Formula & Symmetry & System & Theory & Remark & Result \\
\hline
monoclinic ZrO2 & P21/c & Cd on Zr's site, net spin 1 μB at charge +1 and 0 μB at charge 0 & DD-r²SCAN & the same atoms are lower as another defect; such values missed their lab check & vertical emission energy for radiative electron capture at charge state +1 3.57 eV \\
monoclinic HfO$_{2}$ & P2$_{1}$/c, #14 & tungsten at an interstitial site, net spin 0 μB at charge +4 and 1 μB at charge +3 & HISS & the spin is unsure; a lower electronic state was found; an unsure charge correction; the host also self-traps holes; such values missed their lab check & E$_{em}$ for hole capture at q = +3 (vertical, if radiative) 1.84 eV; vertical hole photoionization energy of the defect in charge state +4 3.93 eV \\
beta-Ga$_{2}$O$_{3}$ & C2/m, #12 & osmium replacing gallium, on the Ga site with 6 O neighbours at a mean 2.00 Å, net spin 3 μB at charge +2 and 2 μB at charge +1 & DD-r²SCAN & such values missed their lab check & vertical emission energy for radiative electron capture at charge state +2 2.09 eV; vertical photoionization energy for electron emission from charge state +1 3.94 eV \\
zinc blende GaP & F$\bar{4}$3m, #216 & zirconium replacing gallium, net spin 0 μB at charge +1 and 1 μB at charge 0 & DD-r²SCAN & such values missed their lab check & vertical emission energy for radiative electron capture at charge state +1 0.93 eV; vertical photoionization energy for electron emission from charge state 0 1.13 eV; E$_{em}$ for hole capture at q = 0 (vertical, if radiative) 1.22 eV; vertical hole photoionization energy of the defect in charge state +1 1.43 eV \\
diamond cubic Si & - & complex of fluorine at an interstitial site and carbon at a substitutional site, net spin 1 μB at charge 0 and 0 μB at charge -1, in a metastable form at charge -1 & r²SCAN & one charge is never the lowest (negative U); one charge would lose its carrier to a band; such energies were too low in their lab check & E$_{em}$ for hole capture at q = -1 (vertical, if radiative) 0.74 eV \\
wurtzite AlN & P63mc & Mo on Al's site, net spin 2 μB at charge +1 and 1 μB at charge 0 & DD-r²SCAN & the spin is unsure; a lower electronic state was found; such values missed their lab check & vertical emission energy for radiative electron capture at charge state +1 1.55 eV; vertical photoionization energy for electron emission from charge state 0 3.08 eV; E$_{em}$ for hole capture at q = 0 (vertical, if radiative) 3.56 eV; vertical hole photoionization energy of the defect in charge state +1 5.10 eV \\
anatase (TiO$_{2}$) & - & scandium replacing titanium, net spin 0 μB at charge +1 and 1 μB at charge 0 & DD-r²SCAN & the same atoms are lower as another defect; the spin is unsure; may be a broken-symmetry spin state; such values missed their lab check & vertical emission energy for radiative electron capture at charge state +1 1.60 eV \\